2×1-reconstructed Si(100) with both atoms of each dimer terminated by one H apiece, reaction Si-H* + SiCl4 → Si-Cl* + SiHCl3, 1.18 nm² cell; ωB97M-V//r²SCAN+rVV10 (remark: not checked against measurements); final-state energy with products adsorbed, relative to reactants at infinite separation: -0.44 eV; reaction energy including product desorption, relative to the separated reactants: -0.08 eV; E_des of the gaseous product: 0.36 eV
RuO₄/wurtzite ZnO(10-10) adsorption system, fluorinated surface with 11.9 fluorine atoms/nm², coverage 0.75 per nm², intact; r²SCAN+rVV10 (remark: the surface is metastable, as it has a lower form); sum of the net atomic Bader charges over the adsorbate: -0.08 e; adsorption-induced vacuum level shift: -0.30 eV
InGaZnO₄ [P2/m, no. 10], In vacancy next to a Sn dopant on an In site (VIn–SnIn), Ga and Zn ordered in rows, charge -1, spin 1/2, on the In site with 6 O at a mean 2.19 Å and the In site with 6 O at a mean 2.19 Å, about C1 symmetry, nucleus: In with 6 O at 2.09 to 2.26 Å, 2.23 Å from the atom with the most spin; PBEsol on HSE06 geometries; C_Q(¹¹⁵In): 142 MHz; spin density integrated over the atom's Voronoi cell: -0.004 electrons
gas-phase reaction Ir(C5Me5)(C2H4)2 + NH3 → Ir(NH2)(C2H4)2 + C5Me5H; transition-state theory on PBE0-D3(BJ)//ωB97M-V (remark: not checked against measurements; the saddle lies below the separated products; the barrier from the reactants' complex may be much higher); log10 of the pseudo-first-order rate constant in s⁻¹ at 100 Pa of co-reactant and 200 °C: -19.9; log10 of the pseudo-first-order rate constant in s⁻¹ at 100 Pa of co-reactant and 300 °C: -16.2; log10 of the pseudo-first-order rate constant in s⁻¹ at 100 Pa of co-reactant and 400 °C: -13.6
polar o-Hf₀.₅Zr₀.₅O₂ with 3.12% of the cations replaced by Ce, stress-free, one quasi-random Zr16Hf15CeO64 cell; r2SCAN; mean static dielectric constant at fixed strain: 24.4; ε_a at fixed strain (static, long axis): 21.1; clamped static relative permittivity along b: 26.4; low-frequency dielectric constant along [001], the polar axis, at constant strain: 25.6
reaction TaCp(CO)* → Ta(CO)* + (Cp)* on Si-terminated TaSi2(10-12); harmonic transition-state theory on r²SCAN+rVV10//rev-vdW-DF2 (remark: the same calculation in rev-vdW-DF2 missed its lab check on barriers; the surface itself rearranges; the barrier may be too low, as DFT didn't follow the whole path; a much lower path may exist; DFT didn't follow the whole path); log10 k_f(200 °C) in s⁻¹: -25.7; log10 k_f(300 °C) in s⁻¹: -18.9; log10 k_f(400 °C) in s⁻¹: -14.0; log10(k_rev/s⁻¹) at 300 °C, per site at unit coverages: -6.6
a-InGaZnO (In:Ga:Zn = 4:2:3), O atom (bonded to 3 In and 1 Zn at 2.04 to 2.20 Å), defect-free, quenched sample 1; HSE06 on r²SCAN geometries (remark: such values missed their lab check; a learned potential made the glass; the sign means little, as η is near 1); ¹⁷O quadrupolar coupling constant C_Q: 2.45 MHz
the reaction CH3C(CH)CHC(CH2)CH3* + O* → CH3C(CH)CHC(CH)CH3* + OH* on Ru(10-15); rev-vdW-DF2; C–H distance in the transition state, breaking bond: 1.41 Å; length of the forming H-O bond in the transition state: 1.31 Å; ν‡ (magnitude of the imaginary frequency, fixed slab): 1604 cm^-1; q_ads(TS), net Bader charge: -1.38 e; change in forward activation energy on including zero-point energy: -0.09 eV
free-standing (01-11) film of 6 cation layers cut from hexagonal (P-3m1) La2O3, indexed on a 3.9 × 3.9 × 6.1 Å cell, 2×1 cell, with 5 H2O taken up on each face per 55 Å² cell; one-shot HSE06 on r²SCAN+rVV10 orbitals and geometries (remark: not checked against measurements; sensitive to the arrangement of H; the k-mesh can miss a band edge); average ionization potential of the two surfaces: 6.55 eV; depth of the conduction band minimum below the vacuum level, averaged over both faces: 1.13 eV; theoretical band gap (counting any surface states): 5.4 eV
Zn(Me-amd) adsorbed on Co(0001), Me-amd: N,N'-dimethylacetamidinate; optB88-vdW//rev-vdW-DF2 (remark: the same calculation in rev-vdW-DF2 missed its lab check; some starts fell apart, so it may be short-lived); E_form using solid Zn and CH₄, NH₃ and H₂ gases as references: 3.15 eV
gaseous PbH, name: lead monohydride; ωB97M-V without VV10//ωB97X-D3(BJ) (remark: not checked against measurements); static electronic polarizability (α_xx + α_yy + α_zz)/3: 8.29 Å^3
TS1 (aqueous Si–O cleavage by HF₂⁻, Si(OH)₃-OSi(OH)₃ cluster model of SiO₂), 6 further explicit waters, etchant at 1 mol/L, associative path; at this point: Si-F forms; B3LYP-D4/C-PCM; Si–O distance to the leaving group: 1.641 Å; modulus of the imaginary frequency ω_i: 184 cm^-1; bond-forming Si–F distance: 2.161 Å; angle of the bond being formed to the leaving-group bond: 81 degrees
gaseous IrCp(C2Me2), name: (2-butyne)(cyclopentadienyl)iridium; binary-encounter-Bethe (BEB) theory on Hartree-Fock orbitals with an ωB97M-V threshold (remark: not checked against measurements; Hartree-Fock's electronic state may differ from DFT's); Maxwellian EII rate coefficient at kT_e = 2 eV: 1.3e-15 m³/s; Maxwellian EII rate coefficient at kT_e = 3 eV: 8.1e-15 m³/s; Maxwellian EII rate coefficient at kT_e = 5 eV: 4.3e-14 m³/s; Maxwellian EII rate coefficient at kT_e = 10 eV: 2e-13 m³/s
PSG with a 1:8 P:Si atomic ratio (modeled as Si₃₂P₄O₇₄), reaction P-O + HCl → P-Cl + H-O of one molecule with one P-O bond, at one 1.57 Å bond picked as typical, with the attacked P bonded to 4 O, and the leaving O to 1 P and 1 Si at an angle of 134° to the bond; rev-vdW-DF2 on r²SCAN+rVV10 geometries (remark: not checked against measurements; the glass is a bond-switching model); encounter complex energy relative to the infinitely separated molecule and glass: -0.38 eV
OH-terminated m-HfO₂(-111) (terminal OH: 2.3 nm⁻², bridging OH: 2.3 nm⁻²), surface Hf atom (bonded to 6 O, and to F of the adsorbate; 1.5 Å below the adsorbate-free surface's top heavy atom; one of 2 alike) beside reacted XeF2 (split into Xe (on Hf) and 2 × F (on Hf)), coverage 0.76 per nm²; HSE06 ΔSCF on r²SCAN+rVV10 geometries (remark: its lab check passed, but had no case like this; its calibration, in a metal, may not carry over; other products may be lower; less sure for a transition metal in a compound); Hf 4f7/2 XPS binding energy referred to the vacuum level of the surface before adsorption and calibrated to a single measured peak: 21.33 eV
reaction WBr5(g) → W(s) + 5/2 Br2(g); ωB97M(2) with measured sublimation enthalpies (remark: the same calculation in ωB97M-V missed its lab check); ΔH_298K for the reaction: 3.44 eV